LAK on r2SCAN geometries run on amorphous InGaZnO4, O atom (bonded to 1 In and 2 Ga; 3.26 Å from the defect) at an O vacancy (charge 0; the missing O was bonded to 2 Ga and 1 Zn; nearest metals Ga at 2.3 Å, Zn at 2.7 Å, Ga at 3.1 Å, Ga at 3.2 Å and Zn at 3.5 Å) (remark: such values missed their lab check; a learned potential made the glass; includes a lasting rearrangement of the glass) finished: quadrupole coupling C_Q of ¹⁷O = 3.80 MHz